Computed values

formula  symmetry  theory  result
Ba1 Sc15 Te16  P-3m1  r2SCAN+rVV10  theoretical density 5.60 g cm⁻³; energy relative to the most stable decomposition products 59 meV atom⁻¹; energy of cohesion 4.62 eV/atom; density of states at the Fermi energy 0.66 per eV per atom
B2 Ta1 V1  Cmcm  DFT (r2SCAN)  theoretical density 10.40 g cm⁻³; energy relative to the most stable decomposition products 7 meV atom⁻¹; energy of cohesion 7.15 eV/atom; density of states at the Fermi energy 0.24 per eV per atom
Bi1 Ge3 Rh4  R3  r2SCAN+rVV10  theoretical density 10.80 g cm⁻³; energy relative to the most stable decomposition products 184 meV atom⁻¹; energy of cohesion 5.06 eV/atom; density of states at the Fermi energy 0.39 per eV per atom
Ge1 Ir2 Si1 Sn4  P21  DFT (LDA)  theoretical density 10.04 g cm⁻³; energy relative to the most stable decomposition products 87 meV atom⁻¹; density of states at the Fermi energy 0.38 per eV per atom
Nb2 O7 Sn2  P2/c  DFT (r2SCAN)  theoretical density 5.15 g cm⁻³; energy relative to the most stable decomposition products 35 meV atom⁻¹; energy of cohesion 5.91 eV/atom
Al1 Pd5 Te2  I4/mmm  DFT (r2SCAN)  theoretical density 8.44 g cm⁻³; energy relative to the most stable decomposition products 32 meV atom⁻¹; energy of cohesion 4.11 eV/atom; density of states at the Fermi energy 0.41 per eV per atom
Mo2 Na1 Nb1 S6  P-3  r2SCAN+rVV10  theoretical density 4.52 g cm⁻³; energy relative to the most stable decomposition products 3 meV atom⁻¹; energy of cohesion 5.01 eV/atom
Cd1 Hg2 S4 Zn1  I-42m  DFT (r2SCAN)  theoretical density 6.10 g cm⁻³; energy relative to the most stable decomposition products 24 meV atom⁻¹; energy of cohesion 2.45 eV/atom